- AlH2(N(CH3)2) on the Al-termination of NiAl(100): rev-vdW-DF2 shortest bond between an Al atom of the adsorbate and an Al atom of the surface 2.53 Å, shortest Al–Ni bond length between adsorbate and surface 2.84 Å, shortest N–Al bond length between adsorbate and surface 2.02 Å, shortest H–Al bond length between adsorbate and surface 1.70 Å, d_Al–N of the adsorbed species 2.01 Å, d_C–N of the adsorbed species 1.48 Å
- Al(CH3CH(CH2)CH3)3 adsorbed on Al-terminated RuAl(100) precovered with 1.9 Me-amd per nm², 1.61 nm² cell, Me-amd: N,N'-dimethylacetamidinate: rev-vdW-DF2 shortest bond between an Al atom of the adsorbate and an Al atom of the surface 2.65 Å, shortest Al–Ru bond length between adsorbate and surface 2.67 Å, shortest C–Al bond length between adsorbate and surface 2.20 Å, shortest H–Al bond length between adsorbate and surface 2.01 Å, longest intra-adsorbate Al-C bond length 2.28 Å, longest C–C bond in the adsorbed species 1.55 Å